Formula & Space group & Case & Theory & Remark & Result \\
\hline
La2Ti2SiO9 & C2/m & V substituting for Ti (site 1 of 2), 1 in 4 & r2SCANh & - & theoretical gap between filled and empty levels 1.547 eV; largest spin moment on one atom 0.961 μB \\
monoclinic In3Ga3N2As4 & Cm & neutral arsenic monovacancy (site 1 of 3), supercell of 36 atoms & r2SCAN meta-GGA & - & theoretical gap between filled and empty levels 0.000 eV \\
ScAg3As2O7N & Cm & close pair & r2SCAN meta-GGA & - & theoretical gap between filled and empty levels 0.190 eV \\
triclinic BiTaO4 & P-1 & tantalum-site iridium (site 1 of 2), 1 of 4 replaced & HSE06 hybrid DFT & - & theoretical gap between filled and empty levels 1.567 eV; net spin moment of the cell 2 μB; largest spin moment on one atom 0.850 μB \\
B4P2AsSb & P-4m2 & neutral As vacancy, 32-atom cell & HSE06 hybrid DFT & doubtful: the moment doesn't fit the electron count, so bands are partly filled on this k-mesh & theoretical gap between filled and empty levels 0.000 eV; net spin moment of the cell 1.5 μB; largest spin moment on one atom 0.152 μB \\
trigonal NaMgCuF6 & P312 & neutral fluorine monovacancy, supercell of 27 atoms & HISS & - & theoretical gap between filled and empty levels 2.957 eV; net spin moment of the cell 5 μB; largest spin moment on one atom 1.345 μB \\
pyrite-type PdN2 & Pa-3 & Cd substituting for Pd, 25% Cd & vdW-DF2 & - & theoretical gap between filled and empty levels 0.000 eV \\
monoclinic CaAl2O4 & P21/m & aluminum-site tin (site 1 of 2), 1 of 8 replaced & CAM-B3LYP & - & theoretical gap between filled and empty levels 4.105 eV; net spin moment of the cell 1 μB; largest spin moment on one atom 0.318 μB \\
monoclinic HfSn3S7Se & Cm & sulfur-site antimony (site 5 of 7), 1 of 14 replaced & HSE06+D3(BJ) & - & theoretical gap between filled and empty levels 0.000 eV \\
trigonal Bi2Sb4Se3Te6 & P3m1 & neutral tellurium monovacancy (site 1 of 6), supercell of 45 atoms & r2SCAN+D3(BJ) & - & theoretical gap between filled and empty levels 0.172 eV \\
orthorhombic Pb4Sn2S3Se3 & Pmm2 & - & r2SCAN meta-GGA & - & theoretical gap between filled and empty levels 0.099 eV \\
triclinic NiBiAsO5 & P-1 & neutral antisite nickel on the arsenic sublattice, supercell of 32 atoms & HSE06 hybrid DFT & - & theoretical gap between filled and empty levels 1.710 eV; net spin moment of the cell 9 μB; largest spin moment on one atom 1.999 μB \\
triclinic Ga6NP3As2 & P1 & phosphorus-site tellurium (site 1 of 3), 1 of 6 replaced & HSE06 hybrid DFT & - & theoretical gap between filled and empty levels 0.000 eV \\
rhombohedral KYIn2Cl6 & R3 & yttrium-site titanium, 1 of 4 replaced & HSE06 hybrid DFT & - & theoretical gap between filled and empty levels 2.631 eV; net spin moment of the cell 1 μB; largest spin moment on one atom 0.895 μB \\
SnGe9Si6 & R3m & neutral Ge vacancy (site 7 of 9), 48-atom cell & r2SCAN meta-GGA & - & theoretical gap between filled and empty levels 0.000 eV \\
orthorhombic Hg4SeTe3 & Pmn21 & neutral interstitial hydrogen, supercell of 32 atoms & HSE06 hybrid DFT & - & theoretical gap between filled and empty levels 0.000 eV \\